Simulation summary

Calculations on the (110) facet of MgGaVO4 (Imma, No. 74) (top layer half a plane of Ga, then MgVO4) with r2SCAN+U yield a mean surface energy of 1.49 J/m², a filled surface states above valence top of 0.29 eV, an empty surface states below conduction bottom of 0.39 eV and a mean tensile surface stress averaged over directions of 0.6 N/m. Calculations on the (0001) surface of hexagonal Sb2Te (P-3m1) (ending in Sb over Sb and Sb and, on the other side, ending in Te over Sb) with r2SCAN+rVV10 yield a mean surface energy of 0.21 J/m² and a mean tensile surface stress averaged over directions of 0.7 N/m. With r2SCAN meta-GGA, we obtain for the (100) facet of YPdGa2Al4 (P4/mmm, No. 123) (top layer YPdAl2, then Ga2Al2 and, on the other side, top layer Ga2Al2, then YPdAl2) a mean surface energy of 1.23 J/m² and a mean tensile surface stress averaged over directions of 2.5 N/m. With r2SCAN meta-GGA, we obtain for the (101) facet of EuRu2Si2 (I4/mmm, No. 139) (top layer Eu, then Ru and, on the other side, top layer Ru, then Si) a mean surface energy of 2.13 J/m² and a mean tensile surface stress averaged over directions of 1.6 N/m. With r2SCAN+rVV10, we obtain for the (211) facet of Nd3Au3Bi4 (I-43d, No. 220) (top layer Bi, then Nd and, on the other side, top layer Au, then Bi) a mean surface energy of 1.07 J/m² and a mean tensile surface stress averaged over directions of 1.3 N/m. Calculations on the (11-20) facet of CaPd2Al3 (P6/mmm, No. 191) (top layer Ca3Pd2Al, then 2 Al and, on the other side, top layer 2 Al, then Al) with r2SCAN meta-GGA yield a mean surface energy of 1.33 J/m² and a mean tensile surface stress averaged over directions of 1.0 N/m. With r2SCAN meta-GGA, we obtain for the (0001) facet of Ti2FeNiSb2 (R3m, No. 160) (top layer Sb, then Ni and, on the other side, top layer Ti, then Fe) a mean surface energy of 1.93 J/m² and a mean tensile surface stress averaged over directions of 0.8 N/m. With r2SCAN meta-GGA, we obtain for the (101) facet of Ta3PdCu (I4mm, No. 107) (top layer Pd, then Ta and, on the other side, top layer Ta, then Cu, Ta and Ta) a mean surface energy of 2.71 J/m² and a mean tensile surface stress averaged over directions of 1.8 N/m. Calculations on the (11-20) facet of LaMg4Cu (P-62m, No. 189) (top layer Mg, then 2 Mg and, on the other side, top layer Mg, then 2 La) with r2SCAN meta-GGA yield a mean surface energy of 0.91 J/m² and a mean tensile surface stress averaged over directions of 0.6 N/m. With r2SCAN meta-GGA, we obtain for the (010) facet of Na2In (C222_1, No. 20) (top layer 2 Na, then 2 In and, on the other side, top layer 2 In, then Na) a mean surface energy of 0.40 J/m² and a mean tensile surface stress averaged over directions of 0.0 N/m. Calculations on the (01-1) facet of BiFeOTe2 (P1, No. 1) (top layer Te, then Fe and, on the other side, top layer Te, then Bi) with r2SCAN meta-GGA yield a mean surface energy of 0.29 J/m² and a mean tensile surface stress averaged over directions of 1.0 N/m. With r2SCAN meta-GGA, we obtain for the (001) surface of NbH (Cccm) (ending in Nb over H and, on the other side, ending in H over Nb) a mean surface energy of 2.37 J/m² and a mean tensile surface stress averaged over directions of 3.9 N/m. With r2SCAN+rVV10, we obtain for the (100) facet of ordered InSb0.125As0.875 (F-43m, No. 216) (top layer half a plane of In, then 4 As and, on the other side, top layer half a plane of In, then SbAs3) a mean surface energy of 0.81 J/m² and a mean tensile surface stress averaged over directions of 0.4 N/m. Calculations on the (001) facet of SrAgAl6 (P4/mmm, No. 123) (top layer Sr, then Al and, on the other side, top layer Al, then 2 Al) with r2SCAN meta-GGA yield a mean surface energy of 1.13 J/m² and a mean tensile surface stress averaged over directions of 1.2 N/m. With r2SCAN meta-GGA, we obtain for the (110) facet of Sc2AuGa2 (P4/mbm, No. 127) (top layer half a plane of Sc, then 2 Au and, on the other side, top layer half a plane of Sc, then Ga) a mean surface energy of 1.62 J/m² and a mean tensile surface stress averaged over directions of 0.7 N/m. With r2SCAN meta-GGA, we obtain for the (001) facet of Ba2Ru7O18 (P-1, No. 2) (top layer O, then Ru and, on the other side, top layer O, then Ba) a mean surface energy of 0.97 J/m² and a mean tensile surface stress averaged over directions of 0.0 N/m. With r2SCAN+rVV10, we obtain for the (211) surface of Tl2CdGeTe4 (I-42m) (ending in Te over Tl (out of TlCd) and TlGe and, on the other side, ending in Cd (out of TlCd) over Te, Te and Te) a mean surface energy of 0.51 J/m² and a mean tensile surface stress averaged over directions of -0.1 N/m. With r2SCAN meta-GGA, we obtain for the (110) facet of Sr2Sb2O7 (Imma, No. 74) (top layer half a plane of O, then O and 2 O) a mean surface energy of 1.16 J/m², a filled surface states above valence top of 0.87 eV and a mean tensile surface stress averaged over directions of 0.9 N/m. With r2SCAN meta-GGA, we obtain for the (101) facet of TiAl3 (I4/mmm, No. 139) (top layer Al, then Al, Al, Ti, Al, Al, Al and Ti and, on the other side, top layer Al, then Al, Ti, Al, Al, Al and Ti) a mean surface energy of 1.98 J/m² and a mean tensile surface stress averaged over directions of 2.1 N/m. Calculations on the (001) facet of CaLa2Se4 (I-42d, No. 122) (top layer half a plane of Ca, then 2 Se) with r2SCAN+rVV10 yield a mean surface energy of 0.84 J/m², a filled surface states above valence top of 0.49 eV, an empty surface states below conduction bottom of 0.15 eV and a mean tensile surface stress averaged over directions of 0.2 N/m. With r2SCAN meta-GGA, we obtain for the (10-11) surface of Nb4AlC3 (P63/mmc) (ending in Al (out of NbAl) over Nb (out of NbAl), Nb, C (out of NbC) and Nb and, on the other side, ending in Nb (out of NbC) over Al (out of NbAl), C, Nb (out of NbAl) and Nb) a mean surface energy of 2.65 J/m² and a mean tensile surface stress averaged over directions of 1.6 N/m. Calculations on the (0001) facet of hexagonal TiB2 (top layer Ti, then 2 B and, on the other side, top layer 2 B, then Ti) with r2SCAN meta-GGA yield a mean surface energy of 4.42 J/m² and a mean tensile surface stress averaged over directions of 0.9 N/m. Calculations on the (110) facet of Ta4CoP (P4/mcc, No. 124) (top layer half a plane of Ta, then CoP and, on the other side, top layer half a plane of Ta, then Ta and Ta) with r2SCAN meta-GGA yield a mean surface energy of 3.06 J/m² and a mean tensile surface stress averaged over directions of 2.2 N/m. With r2SCAN+U, we obtain for the (11-20) facet of Sr6Ni5O15 (R32, No. 155) (top layer 3 Sr, then 3 O and, on the other side, top layer 2 Sr, then SrO2) a mean surface energy of 0.89 J/m², a filled surface states above valence top of 0.40 eV and a mean tensile surface stress averaged over directions of 1.1 N/m. Calculations on the (010) facet of LaMg11Ag (C2/m, No. 12) (top layer 2 Mg, then 2 Mg and 2 Mg and, on the other side, top layer 2 Mg, then 2 Mg and LaMgAg) with r2SCAN meta-GGA yield a mean surface energy of 0.92 J/m² and a mean tensile surface stress averaged over directions of 0.3 N/m. With r2SCAN meta-GGA, we obtain for the (10-11) facet of Ti5Si3 (P6_3/mcm, No. 193) (top layer Si, then Ti and, on the other side, top layer 2 Ti, then Si) a mean surface energy of 2.39 J/m² and a mean tensile surface stress averaged over directions of 1.5 N/m. With r2SCAN meta-GGA, we obtain for the (10-10) surface of NbP (P-6m2) (ending in Nb over P and, on the other side, ending in P over Nb) a mean surface energy of 2.44 J/m² and a mean tensile surface stress averaged over directions of 1.7 N/m. With r2SCAN meta-GGA, we obtain for the (111) facet of Heusler ScCu2Ga (top layer Sc, then Cu and, on the other side, top layer Cu, then Ga) a mean surface energy of 1.52 J/m² and a mean tensile surface stress averaged over directions of 3.5 N/m. Calculations on the (110) surface of Ba2ZrVO6 (I4/mmm) (ending in Ba2O2 over ZrVO4 and, on the other side, ending in ZrVO4 over Ba2O2) with r2SCAN+U yield a mean surface energy of 1.12 J/m², a filled surface states above valence top of 0.34 eV and a mean tensile surface stress averaged over directions of 2.1 N/m. With r2SCAN+rVV10, we obtain for the (110) facet of Tb16B4Br23 (C2/m, No. 12) (top layer 3 Br (out of 9 Br), then 5 Tb and, on the other side, top layer 6 Br (out of 9 Br), then 5 Tb) a mean surface energy of 0.45 J/m² and a mean tensile surface stress averaged over directions of 0.1 N/m. With r2SCAN meta-GGA, we obtain for the (101) facet of TiAu2 (I4/mmm, No. 139) (top layer Ti, then Au and, on the other side, top layer Au, then Au) a mean surface energy of 1.83 J/m² and a mean tensile surface stress averaged over directions of 0.9 N/m. Calculations on the (110) facet of cubic Laves phase LaPt2 (top layer Pt, then LaPt and, on the other side, top layer LaPt, then Pt) with r2SCAN meta-GGA yield a mean surface energy of 1.43 J/m² and a mean tensile surface stress averaged over directions of 0.7 N/m.